Computed values

According to DFT-HSE06, the Pb$_\text{Zr}$ defect in monoclinic ZrO$_{2}$ (charge -1, spin 1/2, about C1 symmetry, nucleus: Pb with 7 O at 2.17 to 2.48 Å, part of the defect and with the most spin) (remark: this charge is never the stable one; the isotropic part lacks core polarization) has a smallest-magnitude principal value of the ²⁰⁷Pb hyperfine tensor of 42894 MHz, a principal ²⁰⁷Pb hyperfine value, middle in magnitude of 42916 MHz and a lead-207 (²⁰⁷Pb) principal hyperfine value, largest in size of 42973 MHz.